{"formula": "amorphous In-Zn-O with In:Zn = 1:2", "case": "In atom (bonded to 5 O; 3.64 Å from the defect) at interstitial H (charge +1; as a hydroxyl; nearest metals Zn at 2.3 Å, Zn at 2.4 Å, In at 2.5 Å, Zn at 2.5 Å and Zn at 2.6 Å)", "xc": "HSE06 on r²SCAN geometries", "remark": "such values missed their lab check, which had only other elements; a learned potential made the glass", "indium-115 quadrupolar coupling C_Q [MHz]": 121}
{"formula": "amorphous In-Zn-O with In:Zn = 5:1", "case": "In atom (bonded to 6 O at 2.05 to 2.62 Å), quenched sample no. 4, free of defects", "xc": "HSE06 on r²SCAN geometries", "remark": "such values missed their lab check, which had only other elements; a learned potential made the glass", "indium-115 quadrupolar coupling C_Q [MHz]": 301}
{"formula": "amorphous multicomponent oxide with In, Ga and Zn cations in a mole ratio of 4:1:1", "case": "In atom (bonded to 5 O at 2.05 to 2.19 Å) (the lower in coupling of 2 such), quenched sample no. 5, free of defects", "xc": "r²SCAN", "remark": "such values missed their lab check, which had only other elements; a learned potential made the glass; the sign means little, as η is near 1", "indium-115 quadrupolar coupling C_Q [MHz]": -172, "quadrupolar asymmetry parameter ηQ": 0.96}
{"formula": "amorphous In-Ga oxide (In:Ga = 3:1)", "case": "In atom (bonded to 5 O; 3.46 Å from the defect) at an O vacancy holding one H (charge +1; as H on metal; the missing O was bonded to 4 In; nearest metals In at 2.2 Å, In at 2.4 Å, In at 2.6 Å, In at 2.7 Å and Ga at 2.9 Å)", "xc": "r²SCAN", "remark": "such values missed their lab check, which had only other elements; a learned potential made the glass", "indium-115 quadrupolar coupling C_Q [MHz]": -133, "quadrupolar asymmetry parameter ηQ": 0.15}
{"formula": "amorphous In-Ga-O with In:Ga = 2:1", "case": "In atom (bonded to 5 O; to 6 O without the defect; 2.65 Å from the defect) at an O vacancy (charge 0; the missing O was bonded to 2 In and 2 Ga; nearest metals Ga at 1.6 Å, Ga at 1.7 Å, In at 2.6 Å, In at 2.8 Å and Ga at 3.4 Å)", "xc": "r²SCAN", "remark": "such values missed their lab check, which had only other elements; a learned potential made the glass; includes a lasting rearrangement of the glass", "indium-115 quadrupolar coupling C_Q [MHz]": 211, "quadrupolar asymmetry parameter ηQ": 0.87}
{"formula": "amorphous multicomponent oxide with In, Ga and Zn cations in a mole ratio of 3:2:1", "case": "In atom (bonded to 6 O; 3.71 Å from the defect) at an O vacancy holding one H (charge +1; as H on metal; the missing O was bonded to 4 In; nearest metals In at 2.0 Å, In at 2.2 Å, In at 2.2 Å, In at 2.3 Å and Ga at 3.3 Å)", "xc": "LAK on r²SCAN geometries", "remark": "such values missed their lab check, which had only other elements; a learned potential made the glass", "indium-115 quadrupolar coupling C_Q [MHz]": 258}
{"formula": "amorphous InGaZnO4 (cooled at 3 K/ps)", "case": "In atom (bonded to 5 O; 3.70 Å from the defect) at an O vacancy holding one H (charge +1; as H on metal; the missing O was bonded to 2 In and 2 Zn; nearest metals Zn at 1.9 Å, In at 2.0 Å, Zn at 2.3 Å, In at 2.4 Å and Ga at 3.4 Å)", "xc": "LAK on r²SCAN geometries", "remark": "such values missed their lab check, which had only other elements; a learned potential made the glass", "indium-115 quadrupolar coupling C_Q [MHz]": -253}
{"formula": "amorphous In-Zn-O with In:Zn = 2:1", "case": "In atom (bonded to 6 O; 3.34 Å from the defect) at interstitial H (charge -1; as a hydroxyl; nearest metals In at 2.4 Å, In at 2.7 Å, In at 2.7 Å, In at 3.3 Å and In at 3.4 Å)", "xc": "r²SCAN", "remark": "such values missed their lab check, which had only other elements; a learned potential made the glass; it may ionize in a larger cell; metals trap two of the electrons, and in HSE06 such forms are almost never as stable as charge +1", "indium-115 quadrupolar coupling C_Q [MHz]": 213, "quadrupolar asymmetry parameter ηQ": 0.49}
{"formula": "amorphous In-Ga-O with In:Ga = 1:1", "case": "In atom (bonded to 5 O; 3.35 Å from the defect) at an O vacancy (charge +2; the missing O was bonded to 1 In and 2 Ga; nearest metals In at 2.4 Å, Ga at 2.9 Å, In at 3.3 Å, Ga at 3.4 Å and Ga at 3.5 Å)", "xc": "HSE06 on r²SCAN geometries", "remark": "such values missed their lab check, which had only other elements; a learned potential made the glass; includes a lasting rearrangement of the glass", "indium-115 quadrupolar coupling C_Q [MHz]": 214}
{"formula": "amorphous In-Zn-O with In:Zn = 1:3", "case": "In atom (bonded to 5 O; 2.85 Å from the defect) at interstitial H (charge +1; as a hydroxyl; nearest metals Zn at 2.4 Å, Zn at 2.5 Å, In at 2.6 Å, In at 2.9 Å and Zn at 2.9 Å)", "xc": "r²SCAN", "remark": "such values missed their lab check, which had only other elements; a learned potential made the glass; includes a lasting rearrangement of the glass", "indium-115 quadrupolar coupling C_Q [MHz]": 248, "quadrupolar asymmetry parameter ηQ": 0.63}
{"formula": "amorphous multicomponent oxide with In, Ga and Zn cations in a mole ratio of 2:1:3", "case": "In atom (neighbours O at 2.07, 2.14, 2.17 and 2.23 Å; H at 1.97 Å; nearest metal Zn at 3.22 Å; 1.97 Å from the defect) at an O vacancy holding one H (charge +1; as H on metal; the missing O was bonded to 2 In and 1 Ga; nearest metals In at 2.1 Å, In at 2.3 Å, Ga at 2.7 Å, Zn at 3.0 Å and Ga at 3.2 Å)", "xc": "r²SCAN", "remark": "such values missed their lab check, which had only other elements; a learned potential made the glass; includes a lasting rearrangement of the glass", "indium-115 quadrupolar coupling C_Q [MHz]": 224, "quadrupolar asymmetry parameter ηQ": 0.18}
{"formula": "amorphous multicomponent oxide with In, Ga and Zn cations in a mole ratio of 2:1:1", "case": "In atom (bonded to 5 O; 3.11 Å from the defect) at an O vacancy holding one H (charge +1; as H on metal; the missing O was bonded to 3 In; nearest metals In at 1.9 Å, In at 2.1 Å, In at 2.3 Å, In at 3.1 Å and Ga at 3.3 Å)", "xc": "r²SCAN", "remark": "such values missed their lab check, which had only other elements; a learned potential made the glass", "indium-115 quadrupolar coupling C_Q [MHz]": -115, "quadrupolar asymmetry parameter ηQ": 0.71}
{"formula": "amorphous multicomponent oxide with In, Ga and Zn cations in a mole ratio of 2:1:2", "case": "In atom (bonded to 5 O; to 6 O without the defect; 2.13 Å from the defect) at an O vacancy (charge 0; the missing O was bonded to 3 In and 1 Zn; nearest metals In at 1.7 Å, Zn at 1.8 Å, In at 2.1 Å, In at 2.6 Å and Zn at 3.5 Å)", "xc": "LAK on r²SCAN geometries", "remark": "such values missed their lab check, which had only other elements; a learned potential made the glass", "indium-115 quadrupolar coupling C_Q [MHz]": 197}
{"formula": "amorphous multicomponent oxide with In, Ga and Zn cations in a mole ratio of 2:3:1", "case": "In atom (bonded to 5 O; 3.21 Å from the defect) at an O vacancy holding two H (charge 0; as two H on metals; the missing O was bonded to 1 In and 2 Ga; nearest metals Ga at 2.0 Å, In at 2.1 Å, Ga at 2.5 Å, In at 3.0 Å and Ga at 3.4 Å)", "xc": "HSE06 on r²SCAN geometries", "remark": "such values missed their lab check, which had only other elements; a learned potential made the glass", "indium-115 quadrupolar coupling C_Q [MHz]": 151}
{"formula": "amorphous In-Ga-Zn oxide (In:Ga:Zn = 5:1:3)", "case": "In atom (bonded to 5 O at 2.06 to 2.25 Å), defect-free, quenched sample 6", "xc": "HSE06 on r²SCAN geometries", "remark": "such values missed their lab check, which had only other elements; a learned potential made the glass", "indium-115 quadrupolar coupling C_Q [MHz]": -148}
{"formula": "amorphous multicomponent oxide with In, Ga and Zn cations in a mole ratio of 10:1:1", "case": "In atom (bonded to 5 O and 1 H; to 6 O without the defect; 2.30 Å from the defect) at an O vacancy holding one H (charge +1; as H on metal; the missing O was bonded to 3 In and 1 Ga; nearest metals Ga at 1.9 Å, In at 2.3 Å, In at 2.5 Å, In at 2.8 Å and In at 3.5 Å)", "xc": "r²SCAN", "remark": "such values missed their lab check, which had only other elements; a learned potential made the glass", "indium-115 quadrupolar coupling C_Q [MHz]": -372, "quadrupolar asymmetry parameter ηQ": 0.55}
{"formula": "amorphous In2O3", "case": "In atom (bonded to 7 O; to 6 O without the defect; 2.66 Å from the defect) at interstitial H (charge +1; as a hydroxyl; nearest metals In at 2.4 Å, In at 2.7 Å, In at 2.7 Å, In at 2.8 Å and In at 2.8 Å)", "xc": "HSE06 on r²SCAN geometries", "remark": "such values missed their lab check, which had only other elements; a learned potential made the glass", "indium-115 quadrupolar coupling C_Q [MHz]": 245}
{"formula": "amorphous In-Ga-Zn oxide (In:Ga:Zn = 3:1:1)", "case": "In atom (bonded to 6 O; 3.81 Å from the defect) at an O vacancy holding two H (charge +2; as one H on metal and a hydroxyl; the missing O was bonded to 2 In and 1 Ga; nearest metals Ga at 1.7 Å, In at 2.3 Å, In at 2.9 Å, In at 3.3 Å and Zn at 3.4 Å)", "xc": "HSE06 on r²SCAN geometries", "remark": "such values missed their lab check, which had only other elements; a learned potential made the glass; includes a lasting rearrangement of the glass", "indium-115 quadrupolar coupling C_Q [MHz]": -257}
{"formula": "amorphous In-Ga oxide (In:Ga = 1:2)", "case": "In atom (bonded to 6 O; 3.59 Å from the defect) at an O vacancy holding two H (charge 0; as two H on metals; the missing O was bonded to 2 Ga; nearest metals Ga at 1.7 Å, Ga at 1.9 Å, Ga at 2.6 Å, In at 3.4 Å and In at 3.5 Å)", "xc": "r²SCAN", "remark": "such values missed their lab check, which had only other elements; a learned potential made the glass; includes a lasting rearrangement of the glass", "indium-115 quadrupolar coupling C_Q [MHz]": 170, "quadrupolar asymmetry parameter ηQ": 0.30}
{"formula": "amorphous In-Ga-Zn oxide (In:Ga:Zn = 5:1:6)", "case": "In atom (bonded to 5 O; 3.96 Å from the defect) at an O vacancy (charge 0; the missing O was bonded to 1 In, 1 Ga and 2 Zn; nearest metals Ga at 1.4 Å, Zn at 1.6 Å, Zn at 1.7 Å, In at 2.7 Å and Zn at 3.3 Å)", "xc": "HSE06 on r²SCAN geometries", "remark": "such values missed their lab check, which had only other elements; a learned potential made the glass", "indium-115 quadrupolar coupling C_Q [MHz]": -279}